Computed values

Compound	Space group	System	Theory	Remark	Result	measured
TaVMoCu	F-43m	-	SCAN	-	density of states within about 0.2 eV of the Fermi energy 0.608 states/eV per atom; mean magnitude of the group velocity on the Fermi surface 3.129 10⁵ m/s; spin polarisation near the Fermi level -36.82 %; highest spin magnetic moment among all atomic sites 1.205 μ_B	-
Sn$_3$Se$_4$Te$_2$	P-3m1, No. 164	-	r2SCAN+D3(BJ)	doubtful: two programs disagree under rVV10	mean atomic volume 28.3 Å³/atom	-
A15 AuZr$_3$	-	-	r2SCAN+D3(BJ)	-	density of states within about 0.4 eV of the Fermi energy 0.931 states/eV per atom	-
YRhC2	C2	-	SG4	-	density of states within about 0.4 eV of the Fermi energy 0.234 states/eV per atom	-
FrFeF6	R-3	-	GGA-PBEsol	-	compression modulus 9 GPa	-
YSi2	P6/mmm	+1.2% shear strain between [0001] and [1-100]	HSE06	-	calculated band gap E$_g$ 0.00 eV	unstrained YSi2 (phase not stated): band gap = 0 eV (metallic, no gap)
Al$_2$GaInSb$_4$	Pmm2, No. 25	-	GGA-PBEsol	-	compression modulus 50 GPa	-
InTlCaBr$_2$Cl$_2$	Cm, No. 8	-	r2SCAN+rVV10+SOC	-	mean atomic volume 30.9 Å³/atom	-
AlScN$_2$	P-4m2, No. 115	-1% biaxial strain in the (110) plane	r²SCAN	-	cell parameter a 3.267 Å; cell length c 4.615 Å; mass density 3.371 g/cm^3; mean nearest-neighbour (NN) spacing 1.965 Å; d$_{min}$(Sc–first shell) 2.078 Å; distance from Sc to its farthest first-shell neighbor 2.078 Å	-
BaP$_3$	C2/m, No. 12	+3% biaxial strain in the (100) plane, other dimensions held	GGA-PBEsol	-	E(ε) − E(0) 14.39 meV per atom; mean in-plane stress σ$_∥$ (positive = tensile) 3.054 GPa	-
AgRu$_3$Ti$_4$	Pmmm, No. 47	-	r²SCAN	-	mean atomic volume 15.0 Å³/atom	-
Sn$_2$Si$_3$Ge$_3$	Cm, No. 8	-	LDA	doubtful: it includes the strain energy of another functional's geometry	enthalpy of formation 0.11 eV/atom	-
Ca2Os2Ge2C	C2/m	-	PET-OMat-S (machine-learned potential)	-	mean atomic volume 18.5 Å³/atom	-
GaCdZn$_2$Sr	I4mm, No. 107	-	PET-MAD-S 1.6 (machine-learned potential)	-	compression modulus 52 GPa	-
ZnMnIn$_2$F$_6$	Fm-3m, No. 225	-1% biaxial strain in the (110) plane	r²SCAN	-	mean atomic volume 14.4 Å³/atom	-
Pd$_2$Rb$_4$As$_3$P	Pm, No. 6	-	MACE-MPA-0 (machine-learned potential)	-	mean atomic volume 31.3 Å³/atom	-